DFT results

With HISS, we obtain for NbCu (P63/mmc) (remark: without LO-TO splitting) a highest zone-center phonon of 364 cm⁻¹.

Calculations on Li2SrPbBi2 (P-3m1) with DFT (PBEsol) yield a volume of 27.1 Å³ per atom.

Calculations on Hf2TiS2Se4 (C2/m) with PBEsol+DMFT yield a largest lasting moment of a d shell in the paramagnet of 0.015 μB and a largest instantaneous moment of a d shell of 1.445 μB.

Calculations on B1 burnt lime with HSE06 hybrid DFT yield a calculated band gap of 5.32 eV. In the lab, CaO (Fm-3m) shows a band gap of 7.0 eV.

With WC, we obtain for ordered Ti0.5Zr0.5Ni (Amm2) a density of states within about 0.2 eV of the Fermi level of 0.708 states/eV per atom and a mean Fermi velocity of 2.502 10⁵ m/s.

With MS2, we obtain for Zr3N4 (C2/m) a calculated band gap of 1.05 eV. Measurements on Zr3N4 (cubic (c-Zr3N4), I-43d) find a band gap of 1.6 eV.

Calculations on BaHfAu2Ga2 (P-6m2) with DFT (PBEsol) yield a resistivity times mean free path, ρλ (in the basal plane) of 20.14 10⁻¹⁶ Ω m², a resistivity times mean free path, ρλ (along c) of 29.11 10⁻¹⁶ Ω m², a Poisson's ratio (Hill average) of 0.301, a longitudinal speed of sound in a polycrystal of 3.540 km/s, a transverse speed of sound in a polycrystal of 1.889 km/s and an elastic Debye temperature of 223.4 K.

Calculations on Sc3HfN4 (Cmmm) with MACE-MPA-0 (machine-learned potential) yield a bulk modulus of 217 GPa.

With r2SCAN meta-GGA, we obtain for NbMoRhAl (P4mm) a density of states within about 0.2 eV of the Fermi level of 0.828 states/eV per atom, a mean Fermi velocity of 3.000 10⁵ m/s, a Drude plasma energy (mean over directions) of 4.200 eV, a Drude plasma energy (in the basal plane) of 4.569 eV, a Drude plasma energy (along c) of 3.341 eV and a resistivity times mean free path, ρλ (mean over directions) of 10.17 10⁻¹⁶ Ω m².

With r²SCAN+rVV10, we obtain for Ga2SnPbSe2 (R3m) (remark: doubtful: the cells may differ in a second way, such as a distortion that only some of them made, so their differences needn't come from the stated change) a lowest optical phonon at the zone centre (negative if imaginary) of 23.43 cm⁻¹.

Calculations on Cu4Sb (I4/m) with PBEsol+D3(BJ) yield a density of states within about 0.2 eV of the Fermi level of 0.292 states/eV per atom.

With DFT (PBEsol), we obtain for Cs2RbInF6 (R-3) (remark: doubtful) a hole mass (harmonic mean over directions) of 2.328 m_e.

With DFT (PBEsol), we obtain for ordered Hg0.4Zn0.6S (R3m) a formation energy of -0.54 eV per atom.

Calculations on BaIr2BP (I4mm) with SevenNet-l3i5 (machine-learned potential) yield a bulk modulus of 124 GPa.

Calculations on GaGeP (P3m1) with PET-MAD-S 1.6 (machine-learned potential) yield a bulk modulus of 72 GPa.

With r2SCAN meta-GGA, we obtain for LiCu2Ge (Fm-3m) an electron-phonon coupling constant λ of 0.373 and an electrons' mean free path at 300 K of 14.57 nm.